{"compound": "Re(0001) + 3.8 Cl nm⁻² (terrace)", "system": "etch step *ReO3 + *Cl → ReO3Cl(g) (the Re is an adatom, and takes Cl from the terrace), in-plane supercell area: 1.05 nm2", "method": "r²SCAN+rVV10", "remark": "other bonds change too", "Re-Cl separation at the saddle point (bond formed in the reaction) [angstrom]": 2.47, "Re-Cl interatomic distance at the saddle point, shorter of two bonds the reaction breaks [angstrom]": 3.49, "r‡(Re-Cl), longer of two cleaved bonds [angstrom]": 3.76, "lower bound on the imaginary-mode wavenumber of the transition state [cm⁻¹]": 180}